r2SCAN gives CaHe₂SnF₆ [#225] a lowest zone-center optical phonon frequency (negative if imaginary) of 39.90 cm⁻¹, a ⟨ε∞⟩ of 1.876, a n_avg (long-wavelength limit, mean over directions) of 1.370 and a Δn (ne − no) of 0.000.

r2SCAN gives CdGaAlSSe₃ [#1] (+2% biaxial strain in the (001) plane, other dimensions held) a lowest zone-center optical phonon frequency (negative if imaginary) of 65.62 cm⁻¹.

PBEsol gives HfSeH₂ [#31] (+2% uniaxial strain along [100]) a lowest zone-center optical phonon frequency (negative if imaginary) of 89.90 cm⁻¹.

HSE06 predicts that Ag₂ZnSnS₄ (silver zinc tin sulfide) [#121] (-1% biaxial strain in the (110) plane) has a lowest zone-center optical phonon frequency (negative if imaginary) of 48.75 cm⁻¹.

PET-OMat-S (machine-learned potential) predicts that MoSi2-type Au₂Al [#139] (+1.6% uniaxial strain along [110]) has a lowest zone-center optical phonon frequency (negative if imaginary) of 69.08 cm⁻¹.

MEAM (force field) predicts that FePd (iron palladium) [#141] (+1% biaxial strain in the (001) plane, other dimensions held) has a lowest zone-center optical phonon frequency (negative if imaginary) of 131.0 cm⁻¹.

r2SCAN gives ScCo₂Al [#225] a lowest zone-center optical phonon frequency (negative if imaginary) of 234.3 cm⁻¹.

HSE06 predicts that Cs₃K₂AgSb₂ [#166] has a lowest zone-center optical phonon frequency (negative if imaginary) of 32.98 cm⁻¹.